First-principles data

monoclinic KMn3O6 [C2/m, no. 12] by r²SCAN → mean K-site bond distance (CN = 6) 2.753 angstrom
RbKCu4Cl4I2 [Pm] by HSE06 → mean K-site bond distance (CN = 6) 3.318 angstrom
monoclinic KLiTeBr4Cl2 [C2, no. 5] by PBEsol → mean K-site bond distance (CN = 6) 3.226 angstrom
monoclinic K2OsRuF12 [C2, no. 5] by PBEsol → mean K-site bond distance (CN = 6) 2.637 angstrom